Computed values

Calculations on HF adsorbed on the amorphous InGaZnO₄ surface carrying 6.9 OH per square nanometre (molecular adsorption, coverage 0.86 nm⁻²) with RPA+rSE@PBEsol//r2SCAN+rVV10 (remark: not checked against measurements; one small patch, and a learned potential made the glass; the surface is metastable, as it has a lower form; at best metastable, as a reacted form is lower in r2SCAN+rVV10; a bond of the surface opens) yield an electronic adsorption energy ΔE_ads, exothermic negative of -0.82 eV.
Calculations on the reaction O-H* + Ru(EtCp)(dmpd) → O-Ru(EtCp)* + Hdmpd (Ru(EtCp)(dmpd) = (2,4-dimethylpentadienyl)(ethylcyclopentadienyl)ruthenium) at a full inhibitor layer of (dimethylamino)trimethylsilane (bound by SiMe3(NMe2) + H* → SiC3H9* + C2H7N; 0.7 per nm²) on SiOCH, modeled as methylated amorphous SiO₂ with 2.8 Si-CH₃ and 1.4 OH per nm² (lateral cell area 1.45 nm², under 10 Pa of gas) with transition-state theory on rev-vdW-DF2//r2SCAN+rVV10 (remark: not checked against measurements; one patch of a glass that a learned potential made; the slab may have a lower form; with estimated vibrations) yield an E_A (Arrhenius) for volatile product desorption at 250 °C of 1.52 eV and a log10 of the desorption rate constant of the gaseous product in s⁻¹ at 250 °C of 5.1.